MoPd$_2$ (R$\bar{3}$m), (0001) face, thickness t = 20.2 Å by rVV10 → work function 4.6 eV